compound; space group; theory; time between a hot electron's emissions of polar phonons [fs]; cooling rate of a hot electron by polar phonons [eV/ps]; mass of a hot electron [mₑ]; difference 1/ε∞ − 1/ε0 behind the cooling
CsCaSb; P4/nmm, tetragonal; r2SCAN+rVV10; 11.5; 0.734; 0.488; 0.0777